Computed values

- PbNb2GaSb2 (space group #115), fixed GeNb2GaSb2 cell: r²SCAN nearest-neighbor distance averaged over all atoms 2.764 Å, mean Pb-site bond distance (CN = 8) 2.740 Å
- Sc2TiCu3 (space group #65), fixed Sc2TiPd3 cell: r²SCAN nearest-neighbor distance averaged over all atoms 2.736 Å, average distance from the Cu site to the atoms in its nearest-neighbour shell 2.951 Å
- YIr (space group #194), fixed LaIr cell: GGA-PBEsol nearest-neighbor distance averaged over all atoms 2.890 Å, mean Y-site bond distance (CN = 6) 2.930 Å
- B1 MgSe, uniaxial [111] strain of -2.25%, laterally clamped: r²SCAN nearest-neighbor distance averaged over all atoms 2.712 Å, shortest Se–neighbor distance in the first coordination shell 2.712 Å, d_max from Se to its first coordination shell 2.712 Å
- Mg2Cd4S3Se3 (space group #156), +2% biaxial (0001) strain at constant perpendicular cell length: r²SCAN nearest-neighbor distance averaged over all atoms 2.576 Å, shortest S–neighbor distance in the first coordination shell 2.477 Å, d_max from S to its first coordination shell 2.597 Å
- VGe2 (space group I4/mmm), +3.6% shear strain between [001] and [110]: r²SCAN nearest-neighbor distance averaged over all atoms 2.608 Å, shortest V–neighbor distance in the first coordination shell 2.608 Å, d_max from V to its first coordination shell 2.774 Å
- MnCo2Sn (space group #225), shear strain of +2.25% between the [110] and [001] directions: r²SCAN nearest-neighbor distance averaged over all atoms 2.547 Å, shortest Co–neighbor distance in the first coordination shell 2.544 Å, d_max from Co to its first coordination shell 2.611 Å
- SiGeN2O (space group #1), +1.5% biaxial (001) strain at constant perpendicular cell length: HSE06 nearest-neighbor distance averaged over all atoms 1.709 Å, shortest Si–neighbor distance in the first coordination shell 1.640 Å, d_max from Si to its first coordination shell 1.756 Å
- AgAl4 (space group R-3m), +2% uniaxial strain along [11-20], other dimensions held: r²SCAN nearest-neighbor distance averaged over all atoms 2.805 Å, shortest Ag–neighbor distance in the first coordination shell 2.810 Å, d_max from Ag to its first coordination shell 2.931 Å
- Sr4Sc4In3Ga (space group I4mm), +2% uniaxial strain along [110], other dimensions held: GGA-PBEsol nearest-neighbor distance averaged over all atoms 3.029 Å, shortest In–neighbor distance in the first coordination shell 2.936 Å, d_max from In to its first coordination shell 3.664 Å
- IrPS (space group #198), uniaxial [001] strain of +3.6%, laterally clamped: HSE06 nearest-neighbor distance averaged over all atoms 2.237 Å, shortest P–neighbor distance in the first coordination shell 2.182 Å, d_max from P to its first coordination shell 2.389 Å
- Zn3Si5 (space group R-3m), on the lattice of Zn3Ga5: r²SCAN nearest-neighbor distance averaged over all atoms 2.679 Å, mean Si-site bond distance (CN = 6) 2.679 Å